We ran revPBE on As1 Ga1 In5 P1 Sb4 in No. 8 (remark: doubtful: it includes the strain energy of another functional's geometry) and found that its alloy formation enthalpy from the Cm parent compounds In5GaPSb5 and In5GaPAs5 is 5.767 meV atom⁻¹.